{"formula": "a free-standing (112) film of 8 cation layers cut from tetragonal (P42/nmc) ZrO2", "case": "indexed on a 3.6 × 3.6 × 5.2 Å cell, at +3% biaxial strain, bare", "xc": "HSE06 on r2SCAN+rVV10 geometries", "remark": "not checked against measurements; it may have no barrier to the lower form; only metastable; the k-mesh can miss a band edge", "two-surface average ionization energy (IE) [eV]": 6.62, "electron affinity referenced to the mean vacuum level of the two surfaces [eV]": 1.56, "calculated E_g (counting any surface states) [eV]": 5.06}
{"formula": "slab model of the monoclinic HfO2 (-111) surface (P21/c, free-standing, 2 cation layers)", "case": "bare slab, in-plane cell relaxed, areas from the unrelaxed cell", "xc": "one-shot HSE06 on r2SCAN+rVV10 orbitals and geometries", "remark": "not checked against measurements; the k-mesh can miss a band edge", "two-surface average ionization energy (IE) [eV]": 7.97, "electron affinity referenced to the mean vacuum level of the two surfaces [eV]": 1.98, "calculated E_g (counting any surface states) [eV]": 5.99}
{"formula": "a free-standing (101) film of 8 cation layers cut from non-polar orthorhombic (Pbcn) Hf0.5Zr0.5O2", "case": "indexed on a 4.9 × 5.7 × 5.2 Å cell, Hf and Zr in alternate planes, bare", "xc": "HSE06 on r2SCAN+rVV10 geometries", "remark": "not checked against measurements; it may have no barrier to the lower form; only metastable; the k-mesh can miss a band edge", "ionization energy of the surface with the higher vacuum level [eV]": 7.51, "ionization energy (IE) on the side with the lower vacuum energy [eV]": 6.52, "electron affinity referenced to the higher of the slab's two vacuum levels [eV]": 2.91, "electron affinity E_ea of the termination with the lower vacuum energy [eV]": 1.92, "calculated E_g (counting any surface states) [eV]": 4.59}